Simulation summary

When the reactant complex of the gas-phase ligand exchange GaF3 + GeH4 → GaHF2 + GeH3F (singlet) is calculated with ωB97X-D3(BJ), the Ge-F distance (bond that the reaction forms) is 3.09 Å and the Ge-F Mayer bond order (bond that the reaction forms) is 0.03.